{"formula": "LiSrCuClF5", "sg": "P1", "xc": "HSE", "volume [Å³ per atom]": 15}